Calculated properties

[r2SCAN ΔSCF] metal-insulator-metal stack (amorphous Al2O3, TaN(001) electrodes, O excess of 4.8 atoms/nm²), N atom (bonded to 1 Al at 1.83 Å and 4 Ta at 2.13 to 2.16 Å; bonded to the added Al; 1.5 Å into the electrode from the electrode's outer plane) at Al on Ta's site (0.3 Å outside the electrode's outer plane) in a stack (remark: atoms' shifts narrowly missed their lab check; one small model of the interface; the stack has a lower, rebuilt form): N 1s core-level shift (CLS) referenced to the same atom in the defect-free cell = -1.11 eV
[rev-vdW-DF2] CH on Cu(111): net Bader charge of the adsorbate = -0.53 e, ΔWF on adsorption, 0.9 nm² per adsorbate = -0.06 eV, highest unscaled harmonic adsorbate frequency ω_max = 3009 cm⁻¹